{"formula": "H atom transfer from adsorbed CH2CNCH2 to the Al-terminated RuAl(100) surface, leaving CH2CNCH*", "xc": "RPBE//rev-vdW-DF2", "remark": "the barrier may be too low, as DFT didn't follow the whole path", "forward activation barrier from the adsorbed reactant [eV]": 1.89}